S_Si at the (103)[010] symmetric tilt grain boundary in C11b MoSi₂, solute coverage of one atom per 0.99 nm²; DFT (r2SCAN) (remark: not checked against measurements); Rice-Wang change in work of separation per solute atom, solute left in its as-cleaved position (negative if embrittling) -1.84 eV; Δ(2γ_int), solute left at its as-cleaved site -0.30 J/m²; free surface segregation energy E_seg (bulk MoSi₂ substitutional reference, solute not moved from its as-cleaved site, exothermic negative) -2.26 eV
Si at the symmetric [11̄00] tilt grain boundary with (112̄3) boundary plane in hcp Ru, solute coverage of one atom per 0.83 nm²; DFT-PBEsol (remark: only its sign in r2SCAN was checked against measurements); Rice-Wang strengthening energy per solute atom (positive = strengthening, negative = embrittling), solute in its most stable site on either fracture surface -0.85 eV
Zr in fcc Cu at the Σ = 11 symmetric tilt boundary, GB plane (113), rotation axis [11̄0], solute coverage of one atom per 0.85 nm²; DFT-PBEsol (remark: only its sign in r2SCAN was checked against measurements); Rice-Wang strengthening energy per solute atom (positive = strengthening, negative = embrittling), solute in its most stable site on either fracture surface -0.05 eV
F at the coincidence interface of Cu(111) with O-terminated α-quartz SiO2(0001), one solute atom per 0.66 nm², matched at 4:1 surface cells, rotated by 0°, SiO2 strained by 2.8% and 2.8%; RPBE (remark: the same calculation in r2SCAN missed its lab check; an idealized interface, with no sites tried inside the SiO2; the fracture surfaces are metastable; the conductor would break within itself first; the bare oxygen-rich face may have a lower form); free-surface minus interface segregation energy per solute atom (Rice-Wang, negative = embrittling), with the solute on the Cu fracture surface -1.07 eV
S_Ni substitutional defect at the coincidence-site interface of NiAl(110) and cubic (3C) SiC(111) with Si termination, one solute atom per 1.16 nm², with SiC strained 1.4% and -0.6% to fit a 10:14 surface-cell match at 10.9° rotation; DFT-PBEsol (remark: the same calculation in r2SCAN missed its lab check; an idealized interface, with no sites tried inside the SiC; includes a transfer of charge that parted faces wouldn't have); solute-induced change in the work of separation per solute atom in the Rice-Wang model, solute on the SiC side after fracture (negative = embrittling) -1.94 eV
interstitial H at the coincidence interface of Si-terminated CoSi2(111) with β-Si3N4(0001), one solute atom per 0.49 nm², with Si₃N₄ strained -1.2% and -1.2% to fit a 4:1 surface-cell match at 0° rotation; DFT-PBEsol (remark: the same calculation in r2SCAN missed its lab check; an idealized interface, with no sites tried inside the Si3N4; the fracture surfaces are metastable); solute-induced change in the work of separation per solute atom in the Rice-Wang model, solute on the CoSi₂ side after fracture (negative = embrittling) 0.10 eV
interstitial N at the coincidence interface of tetragonal WSi2(110) with Ti-terminated TiN(111), one solute atom per 0.71 nm², matched at 4:9 surface cells, rotated by 0.2°, TiN strained by 1.2% and 0.4%; DFT-PBEsol (remark: the same calculation in r2SCAN missed its lab check; an idealized interface, with no sites tried inside the TiN; the conductor would break within itself first); solute-induced change in the work of separation per solute atom in the Rice-Wang model, solute on the WSi₂ side after fracture (negative = embrittling) -0.59 eV
Co_Ni at the Σ3 (112)[11̄0] STGB in CsCl-type NiAl, solute coverage of one atom per 0.80 nm²; DFT (r2SCAN) (remark: not checked against measurements); Rice-Wang strengthening energy per solute atom (positive = strengthening, negative = embrittling), solute in its most stable site on either fracture surface -0.05 eV; ΔW_sep per unit area with the solute on its preferred fracture surface, at the most stable site -0.01 J/m²; surface segregation energy from a substitutional site in bulk NiAl, solute at its most stable site on either fracture surface (negative if bound) -0.09 eV
Cl-segregated Mo(110)/3C-SiC(111) coincidence interface, Si-terminated, one solute atom per 0.84 nm², with SiC strained 2.3% and 0.2% to fit a 6:5 surface-cell match at 19.5° rotation; DFT (r2SCAN) (remark: this method missed its lab check; an idealized interface, with no sites tried inside the SiC; includes a transfer of charge that parted faces wouldn't have); solute-induced change in the work of separation per solute atom in the Rice-Wang model, solute on the SiC side after fracture (negative = embrittling) -3.98 eV; solute effect on work of separation, ΔW_sep per unit area, solute on the SiC cleavage surface -0.76 J/m²
Cl solute at the Σ7(321)[1̄11] STGB of fcc Ir, solute coverage of one atom per 0.83 nm²; DFT (r2SCAN) (remark: only its sign was checked against measurements); Rice-Wang strengthening energy per solute atom (positive = strengthening, negative = embrittling), solute in its most stable site on either fracture surface -4.73 eV; ΔW_sep per unit area with the solute on its preferred fracture surface, at the most stable site -0.91 J/m²
P at the coincidence interface of Ru(0001) with β-Si₃N₄(0001), one solute atom per 1.58 nm², with Si₃N₄ strained 2.6% and 2.6% to fit a 25:3 surface-cell match at 30° rotation; DFT (r2SCAN) (remark: this method missed its lab check; an idealized interface, with no sites tried inside the Si3N4); free-surface minus interface segregation energy per solute atom (Rice-Wang, negative = embrittling), with the solute on the Ru fracture surface -0.65 eV; ΔW_sep (solute on the Ru fracture surface) -0.07 J/m²
S substituting for Ni at the Σ5 (310)[001] symmetric tilt grain boundary in fluorite NiSi2, one solute atom per 0.92 nm²; DFT-PBEsol (remark: not checked against measurements; the fracture surfaces are metastable; the cut leaves faces that lie above the crystal's plain ones); Rice-Wang strengthening energy per solute atom (positive = strengthening, negative = embrittling), solute in its most stable site on either fracture surface -2.25 eV
Cl on the Ru site at the coincidence interface between RuAl(110) and Ti-terminated TiN(111), one solute atom per 1.64 nm², with TiN strained 1.7% and -1.2% to fit a 13:21 surface-cell match at 11.3° rotation; DFT-PBEsol (remark: the same calculation in r2SCAN missed its lab check; an idealized interface, with no sites tried inside the TiN; the conductor would break within itself first); solute-induced change in the work of separation per solute atom in the Rice-Wang model, solute on the TiN side after fracture (negative = embrittling) -4.32 eV
Ti replacing Si at the Σ11 (113)[11̄0] STGB in fluorite-structure CoSi₂, solute coverage of one atom per 0.94 nm²; DFT-PBEsol (remark: not checked against measurements; the fracture surfaces are metastable); Rice-Wang strengthening energy per solute atom (positive = strengthening, negative = embrittling), solute in its most stable site on either fracture surface -0.40 eV
Si substituting for Cu at the coincidence interface of Al-terminated θ-CuAl2(001) with TiN(001), one solute atom per 0.72 nm², with TiN strained 0.3% and 0.3% to fit a 1:4 surface-cell match at 0° rotation; RPBE (remark: the same calculation in r2SCAN missed its lab check; an idealized interface, with no sites tried inside the TiN); solute-induced change in the work of separation per solute atom in the Rice-Wang model, solute on the CuAl₂ side after fracture (negative = embrittling) -0.34 eV
interstitial O at the Σ3 (112)[1-10] symmetric tilt grain boundary in L12 Al3Sc, one solute atom per 1.64 nm²; RPBE (remark: not checked against measurements; the cut leaves faces that lie above the crystal's plain ones); Rice-Wang strengthening energy per solute atom (positive = strengthening, negative = embrittling), solute in its most stable site on either fracture surface -0.46 eV
copper at the coincidence-lattice interface of rhodium (111) with the titanium-terminated (111) face of TiN, one solute atom per 1.00 nm², with TiN strained -0.4% and -0.4% to fit a 16:13 surface-cell match at 13.9° rotation; RPBE (remark: the same calculation in r2SCAN missed its lab check; an idealized interface, with no sites tried inside the TiN; the conductor would break within itself first); free-surface minus interface segregation energy per solute atom (Rice-Wang, negative = embrittling), with the solute on the Rh fracture surface -0.23 eV
interstitial F at the Σ9 (221)[11̄0] symmetric tilt grain boundary in CsCl-type RuAl, solute coverage of one atom per 0.80 nm²; DFT (r2SCAN) (remark: not checked against measurements); Rice-Wang strengthening energy per solute atom (positive = strengthening, negative = embrittling), solute in its most stable site on either fracture surface -2.43 eV; ΔW_sep per unit area with the solute on its preferred fracture surface, at the most stable site -0.49 J/m²; fracture-surface segregation energy, lowest over the sites of both surfaces, relative to interstitial solute in bulk RuAl (negative = attractive) -5.11 eV
boron at the sigma-3 (110) CSL twist boundary of body-centred cubic Mo, solute coverage of one atom per 0.84 nm²; RPBE (remark: only its sign in r2SCAN was checked against measurements); Rice-Wang strengthening energy per solute atom (positive = strengthening, negative = embrittling), solute in its most stable site on either fracture surface -0.32 eV
oxygen at the coincidence-lattice interface of rhodium (111) with the nitrogen-terminated (0001) face of WC-type TaN, one solute atom per 1.00 nm², with TaN strained 1.5% and 1.5% to fit a 16:13 surface-cell match at 13.9° rotation; DFT-PBEsol (remark: the same calculation in r2SCAN missed its lab check; an idealized interface, with no sites tried inside the TaN; the fracture surfaces are metastable); free-surface minus interface segregation energy per solute atom (Rice-Wang, negative = embrittling), with the solute on the Rh fracture surface -2.27 eV
cobalt at the coincidence-lattice interface of copper (111) with the tantalum-terminated (0001) face of WC-type TaN, one solute atom per 0.66 nm², with TaN strained -0.6% and -0.6% to fit a 4:3 surface-cell match at 30° rotation; DFT-PBEsol (remark: the same calculation in r2SCAN missed its lab check; an idealized interface, with no sites tried inside the TaN; the conductor would break within itself first); free-surface minus interface segregation energy per solute atom (Rice-Wang, negative = embrittling), with the solute on the Cu fracture surface 0.63 eV
ruthenium at the Σ5 (210)[001] symmetric tilt grain boundary in fcc rhodium, solute coverage of one atom per 0.81 nm²; DFT (r2SCAN) (remark: only its sign was checked against measurements; the host has moments that may be an artifact); Rice-Wang change in work of separation per solute atom, solute left in its as-cleaved position (negative if embrittling) 0.28 eV; Δ(2γ_int), solute left at its as-cleaved site 0.06 J/m²
S_Si at the (111) twin boundary of MnP-type NiSi, solute coverage of one atom per 1.14 nm²; DFT-PBEsol (remark: not checked against measurements; the cut leaves faces that lie above the crystal's plain ones); Rice-Wang change in work of separation per solute atom, solute left in its as-cleaved position (negative if embrittling) -1.11 eV
Al_Si at the (114)[11̄0] symmetric tilt grain boundary in C11b WSi₂, solute coverage of one atom per 0.82 nm²; RPBE (remark: not checked against measurements); Rice-Wang strengthening energy per solute atom (positive = strengthening, negative = embrittling), solute in its most stable site on either fracture surface 0.15 eV
Cu-site Co at the symmetric tilt grain boundary with (101) boundary plane and [010] tilt axis in θ-CuAl₂, solute coverage of one atom per 0.92 nm²; DFT-PBEsol (remark: not checked against measurements; a lower structure of the clean boundary exists); Rice-Wang strengthening energy per solute atom (positive = strengthening, negative = embrittling), solute in its most stable site on either fracture surface 0.20 eV
indium at the coincidence-lattice interface of copper (111) with the titanium-terminated (111) face of TiN, one solute atom per 0.66 nm², with TiN strained -2.4% and -2.4% to fit a 4:3 surface-cell match at 30° rotation; RPBE (remark: the same calculation in r2SCAN missed its lab check; an idealized interface, with no sites tried inside the TiN; the conductor would break within itself first); solute-induced change in the work of separation per solute atom in the Rice-Wang model, solute on the TiN side after fracture (negative = embrittling) -0.71 eV
O in fcc Al at the Σ = 11 symmetric tilt boundary, GB plane (113), rotation axis [11̄0], solute coverage of one atom per 0.93 nm²; DFT (r2SCAN) (remark: only its sign was checked against measurements); Rice-Wang change in work of separation per solute atom, solute left in its as-cleaved position (negative if embrittling) -0.44 eV; Δ(2γ_int), solute left at its as-cleaved site -0.08 J/m²
Pd at the coincidence boundary between Cu (111) and Ru (0001), 1 solute per 0.72 nm², 13:12 surface unit cell match, twist angle 16.1°, Ru strain -2.7% and -2.7%; RPBE (remark: the same calculation in r2SCAN missed its lab check; an idealized interface, with no sites tried inside the Ru; the conductor would break within itself first); free-surface minus interface segregation energy per solute atom (Rice-Wang, negative = embrittling), with the solute on the Ru fracture surface 0.46 eV
H at the Ru(0001)/TiN(111) coincidence interface with N-terminated TiN, one solute atom per 1.01 nm², with TiN strained 0.3% and 0.3% to fit a 16:13 surface-cell match at 13.9° rotation; RPBE (remark: the same calculation in r2SCAN missed its lab check; an idealized interface, with no sites tried inside the TiN); free-surface minus interface segregation energy per solute atom (Rice-Wang, negative = embrittling), with the solute on the Ru fracture surface -0.96 eV
Ni at the Σ9 symmetric tilt boundary with GB plane (114) and tilt axis [11̄0] in bcc W, solute coverage of one atom per 0.85 nm²; DFT (r2SCAN) (remark: only its sign was checked against measurements); Rice-Wang change in work of separation per solute atom, solute left in its as-cleaved position (negative if embrittling) -0.48 eV; Δ(2γ_int), solute left at its as-cleaved site -0.09 J/m²
Ta at the coincidence interface of Mo(110) with O-terminated α-quartz SiO2(0001), one solute atom per 1.19 nm², matched at 17:6 surface cells, rotated by 4.7°, SiO2 strained by -0.9% and -4.3%; RPBE (remark: the same calculation in r2SCAN missed its lab check; an idealized interface, with no sites tried inside the SiO2; the partner has distorted; the conductor would break within itself first; the fracture surfaces are metastable; the bare oxygen-rich face may have a lower form); free-surface minus interface segregation energy per solute atom (Rice-Wang, negative = embrittling), with the solute on the Mo fracture surface 0.41 eV
Cl substituting for Ir at the Σ3 (112)[1-10] symmetric tilt grain boundary in CsCl-type IrAl, one solute atom per 0.88 nm²; DFT (r2SCAN) (remark: not checked against measurements); Rice-Wang change in work of separation per solute atom, solute left in its as-cleaved position (negative if embrittling) -5.13 eV; Δ(2γ_int), solute left at its as-cleaved site -0.94 J/m²; free surface segregation energy E_seg (bulk IrAl substitutional reference, solute not moved from its as-cleaved site, exothermic negative) -6.65 eV